BaAl2Sn2 in I4/mmm, no. 139, (100) slab, 4.7 Å thick by TASK (remark: doubtful) => density of states N(E) averaged over approximately E_F ± 0.2 eV 0.269 states/eV per atom
Ge2TeS2 in Cc, no. 9, In_Ge (4-fold site), substitution level 1/12 by r2SCAN => lattice parameter a 9.453 Å, lattice parameter b 14.57 Å, lattice parameter c 6.939 Å, average distance from the dopant site to its 4 nearest neighbors 2.654 Å, relative change in mean atomic volume 0.860 %